HSE gives Rh incorporated on the C sublattice in Si2CN4 (Aea2) a Rh–N nearest-neighbour bond length for charge +1 of 1.66 Å, a displacement of Rh from the lattice site in charge state +1 of 0.87 Å, a Rh–N nearest-neighbour bond length for charge 0 of 1.73 Å, a displacement of Rh from the lattice site in charge state 0 of 1.04 Å, a Rh–N nearest-neighbour bond length for charge -1 of 1.75 Å and a displacement of Rh from the lattice site in charge state -1 of 1.23 Å.